With HSE06 on r2SCAN geometries, we obtain for an O atom (bonded to 1 Ga and 3 Zn; 3.77 Å from the defect) at interstitial H (charge -1; as a hydroxyl; nearest metals Ga at 2.4 Å, Zn at 2.5 Å, Zn at 2.5 Å, Ga at 2.8 Å and Ga at 3.0 Å) in a-GaZnO (Ga:Zn = 1:1) (remark: such values missed their lab check; a learned potential made the glass; metals trap two of the electrons) a ¹⁷O NMR quadrupolar coupling parameter C_Q of -1.73 MHz.
With HSE06 on r2SCAN geometries, we obtain for an O atom (bonded to 3 Ga; 3.28 Å from the defect) at interstitial H (charge +1; as a hydroxyl; nearest metals Ga at 2.3 Å, Ga at 2.6 Å, Ga at 2.8 Å, Ga at 2.8 Å and Ga at 2.8 Å) in a-InGaO (In:Ga = 1:5) (remark: such values missed their lab check; a learned potential made the glass) a ¹⁷O NMR quadrupolar coupling parameter C_Q of 3.86 MHz.
Calculations on an O atom (neighbours Zn at 1.90 Å (which has 4 O), Zn at 1.97 Å (4 O), Zn at 2.01 Å (4 O), In at 2.07 Å (5 O); 2.3 Å from the defect) at an O vacancy (charge +2; the missing O was bonded to 2 In and 2 Zn; nearest metals In at 2.2 Å, Zn at 2.3 Å, Zn at 2.5 Å, In at 2.7 Å and Zn at 2.9 Å) in amorphous In-Zn oxide (In:Zn = 1:1) with DFT-r2SCAN (remark: such values missed their lab check; a learned potential made the glass; includes a lasting rearrangement of the glass; the sign means little, as η is near 1) yield a ¹⁷O NMR quadrupolar coupling parameter C_Q of 1.43 MHz and an electric field gradient asymmetry parameter of 0.94.
With LAK on r2SCAN geometries, we obtain for an O atom (bonded to 2 In and 2 Ga; 3.13 Å from the defect) at an O vacancy holding one H (charge -1; as H on metal; the missing O was bonded to 3 In; nearest metals In at 1.7 Å, In at 1.7 Å, In at 2.2 Å, Zn at 3.1 Å and Zn at 3.3 Å) in amorphous InGaZnO4 of low density (4.75 g/cm³) (remark: such values missed their lab check; a learned potential made the glass; it may ionize in a larger cell; metals trap two of the electrons, and in HSE06 such forms are almost never as stable as charge +1) a ¹⁷O NMR quadrupolar coupling parameter C_Q of 2.01 MHz.